Calculated properties

- rhombohedral PdFeLa₂O₆ (space group R3̄, no. 148), Va_La×, 30-atom cell, μ_i = μ_i(pure element): hybrid DFT (HSE06) (remark: not the ground state; doubtful: it includes the strain energy of another functional's geometry) defect formation enthalpy ΔH_f 8.24 eV
- hexagonal Zr₄C₂SbS (space group P6̄m2, no. 187), Va_Zr× (site 2 of 2), cell size N_atoms = 32: hybrid DFT (HSE06) mean density of states in a window of roughly ±0.4 eV centred on E_F 0.313 states/eV per atom
- cubic InAgFr₂Cl₆ (space group Fm3̄m, no. 225), O_Cl, 1/24 substitution: DFT (PBEsol) substitution energy 2.08 eV
- trigonal SrSi₂ (strontium disilicide) (space group P3̄m1, no. 164): hybrid DFT (HSE06) theoretical electronic band gap 0.00 eV [experiment: SrSi2 (SrSi2 type, P4332): band gap = 0.04 eV (thermal gap from carrier density at 180-300 K, Hall carrier density)]
- tetragonal MgCaGe (space group P4/nmm, no. 129), (001) slab, 14.6 Å thick: DFT (r2SCAN) E_surf 0.57 J m⁻²
- monoclinic Au₂Ba₈P (space group C2/m, no. 12), (110) slab, 15.9 Å thick: MS-PBEl mean density of states in a window of roughly ±0.2 eV centred on E_F 1.039 states/eV per atom
- Sc2AgGa (space group P4/mmm), (110) surface, 9.3 Å film: SOGGA mean density of states in a window of roughly ±0.2 eV centred on E_F 0.973 states/eV per atom
- cubic AuNi₄Tb (space group F4̄3m, no. 216), Va_Tb×, 24-atom cell, μ_i = μ_i(pure element): DFT (r2SCAN) defect formation enthalpy ΔH_f 5.30 eV
- CdHg11S12 (space group Pm): MACE-MPA-0+D3(BJ) (machine-learned potential) ω_max(Γ) of the simulation cell 275.6 cm^-1, formation energy referenced to the R3m phases of CdS and HgS 0.640 meV per atom
- orthorhombic CuNb₂Si₂ (space group Immm, no. 71), (010) slab, 12.9 Å thick: r2SCAN+SOC mean density of states in a window of roughly ±0.2 eV centred on E_F 0.542 states/eV per atom
- Au3SnBi3 (space group R-3): MS-B86bl mean density of states in a window of roughly ±0.4 eV centred on E_F 0.456 states/eV per atom
- rhombohedral MnHgF₆ (space group R3̄, no. 148): DFT (r2SCAN) maximum local spin moment 2.575 Bohr magnetons
- rock-salt chromium nitride: PBEsol+DMFT (remark: not the ground state) maximum dynamically screened moment of a d shell in the paramagnetic state 2.648 Bohr magnetons, largest instantaneous d-shell magnetic moment 2.902 Bohr magnetons
- monoclinic AuTa₈ (space group C2/m, no. 12): BEEF-vdW theoretical electronic band gap 0.00 eV
- tetragonal Cu₂CaGeS₄ (space group I4̄2m, no. 121): PET-OMat-S+D3(BJ) (machine-learned potential) arithmetic mean of the Voigt and Reuss shear moduli 15.08 GPa, Young's modulus E in the Hill approximation 41.73 GPa, elastic stiffness coefficient c11 114.3 GPa, elastic stiffness coefficient c12 73.53 GPa, elastic stiffness coefficient c13 59.56 GPa, elastic stiffness coefficient c33 49.85 GPa
- trigonal CdScCsBr₆ (space group P312, no. 149): PET-MAD-S 1.6 (machine-learned potential) heat of formation -1.82 eV atom⁻¹